CaSe2 (space group C2/c) by PET-OMAD-S (machine-learned potential) => incompressibility 45 GPa
InSr (space group Cmcm) by GGA-PBEsol => incompressibility 29 GPa